Calculated properties

r2SCAN gives an O atom (bonded to 1 In and 2 Ga; 3.35 Å from the defect) at an O vacancy holding one H (charge -1; as H on metal; the missing O was bonded to 1 Ga and 2 Zn; nearest metals Zn at 1.6 Å, Ga at 1.7 Å, Zn at 2.1 Å, Zn at 3.2 Å and Ga at 3.3 Å) in a-InGaZnO (In:Ga:Zn = 1:1:2) (remark: such values missed their lab check; a learned potential made the glass; it may ionize in a larger cell; metals trap two of the electrons, and in HSE06 such forms are almost never as stable as charge +1) a ¹⁷O QCC (C_Q) of 5.72 MHz and an EFG asymmetry parameter η of 0.12.
HSE06 on r²SCAN geometries gives an O atom (bonded to 4 In; 2.90 Å from the defect) at an O vacancy with one H 2.9 Å away (charge -1; as H on metal; the missing O was bonded to 3 In and 1 Zn; the metals nearest to the vacant site are In at 1.9 Å, In at 2.1 Å, Zn at 2.2 Å, In at 2.2 Å and In at 3.6 Å) in amorphous In-Ga-Zn oxide (In:Ga:Zn = 4:1:1) (remark: such values missed their lab check; a learned potential made the glass; it may ionize in a larger cell; metals trap two of the electrons, and in HSE06 such forms are almost never as stable as charge +1) a ¹⁷O QCC (C_Q) of 1.06 MHz.
LAK on r²SCAN geometries predicts that an O atom (bonded to 1 In and 2 Ga; to 1 In, 2 Ga and 1 Zn without the defect; 3.01 Å from the defect) at interstitial H (charge +1; as a hydroxyl; nearest metals Ga at 2.4 Å, Ga at 2.6 Å, In at 2.7 Å, Ga at 2.8 Å and Ga at 3.0 Å) in a-InGaZnO (In:Ga:Zn = 2:3:1) (remark: such values missed their lab check; a learned potential made the glass) has a ¹⁷O QCC (C_Q) of 4.98 MHz.
HSE06 on r²SCAN geometries gives an O atom (bonded to 2 Ga and 1 Zn; to 1 Ga and 2 Zn without the defect; 2.34 Å from the defect) at an O vacancy (charge +2; the missing O was bonded to 2 Ga and 1 Zn; nearest metals Ga at 1.9 Å, Zn at 2.0 Å, Ga at 2.7 Å, Ga at 3.3 Å and Zn at 3.4 Å) in amorphous oxide of Ga and Zn in the atomic ratio 1:1 (remark: such values missed their lab check; a learned potential made the glass) a ¹⁷O QCC (C_Q) of 5.03 MHz.